| compound | case | method | W–Cl separation for the bond that undergoes scission in the reaction [Å] | bond order (Mayer) of the W–Cl bond broken on going from reactants to products | W–Ge distance (bond formed in the reaction) [Å] | tungsten-germanium bond order from Mayer analysis for the bond that the reaction forms | Ge–Cl distance (bond formed in the reaction) [Å] | germanium-chlorine bond order from Mayer analysis for the bond that the reaction forms |
|---|---|---|---|---|---|---|---|---|
| prereaction complex for the insertion WOCl₄(g) + GeH₂(g) → WO(GeH₂Cl)Cl₃(g) | singlet | ωB97X-D3(BJ) | 2.66 | 0.42 | 3.18 | 0.20 | 2.32 | 0.69 |